When an In atom (bonded to 6 O; 2.86 Å from the defect) at an O vacancy holding two H (charge +2; as one H on metal and a hydroxyl; the missing O was bonded to 2 In and 2 Ga; nearest metals Ga at 2.0 Å, In at 2.3 Å, Ga at 2.3 Å, In at 3.0 Å and In at 3.3 Å) in amorphous ternary oxide containing indium and gallium in a mole ratio of 1 to 1 is calculated with HSE06 on r2SCAN geometries (remark: such values missed their lab check, which had only other elements; a learned potential made the glass), the indium-115 quadrupolar coupling C_Q is 113 MHz.
We ran HSE06 on r2SCAN geometries on an In atom (bonded to 5 O; to 6 O without the defect; 2.86 Å from the defect) at interstitial H (charge +1; as a hydroxyl; nearest metals Zn at 2.4 Å, In at 2.8 Å, In at 2.8 Å, In at 2.9 Å and In at 3.2 Å) in amorphous ternary oxide containing indium and zinc in a mole ratio of 2 to 1 (remark: such values missed their lab check, which had only other elements; a learned potential made the glass) and found that its indium-115 quadrupolar coupling C_Q is -284 MHz.